formula	symmetry	method	result
orthorhombic VIn<sub>2</sub>F<sub>4</sub>	Pbam, #55	r2SCAN+U	principal EFG component V<sub>zz</sub> at the In site 6.84 ×10²¹ V/m²; In quadrupolar asymmetry parameter η<sub>Q</sub> 0.07; magnitude of the In quadrupole coupling constant 128 MHz; position of the highest-frequency peak in the indium NQR spectrum 21.3 MHz; principal EFG component V<sub>zz</sub> at the V site -2.14 ×10²¹ V/m²; V quadrupolar asymmetry parameter η<sub>Q</sub> 0.92
tetragonal Ga<sub>3</sub>Au<sub>5</sub>Sr<sub>2</sub>	P-4m2, #115	r2SCAN	principal EFG component V<sub>zz</sub> at the Sr site 1.48 ×10²¹ V/m²; Sr quadrupolar asymmetry parameter η<sub>Q</sub> 0.77; magnitude of the Sr quadrupole coupling constant 10.9 MHz; position of the highest-frequency peak in the strontium NQR spectrum 1.73 MHz